DFT results

| Formula | Functional | Remark | Segregation energy from its most stable site in bulk Ir (negative if bound) [eV] |
|---|---|---|---|
| grain boundary diffusion of Re along the Σ5 (210)[001] symmetric tilt grain boundary in fcc Ir | PBEsol | the same calculation in r2SCAN missed its lab check; not relaxed in its magnetic state | -0.07 |